* GaN, Ca_Ga-Li_i, charge +1, spin 1/2, about Cs symmetry, nucleus: Ga with 4 N at 1.91 to 2.00 Å, 2.0 Å from the atom with the most spin: HSE06 CQ(⁶⁹Ga) 29.8 MHz, electric field gradient asymmetry parameter 0.54, Voronoi spin population of the atom -0.005 electrons, atomic s spin population ρs (PAW sphere) -0.004 electrons, local p-channel spin population (PAW-sphere projection) -0.011 electrons, d-orbital spin population in the atom's PAW sphere 0.008 electrons